Compound  Space group  Theory  Remark  Result
NbMg2N3  No. 87  DFT (r2SCAN)  -  bulk modulus 108 GPa
MoFe2O6  No. 136  a test of r2SCAN+U's magnetic order (no splitting calculated)  not an altermagnet  mean altermagnetic splitting in HSE06 0.000 eV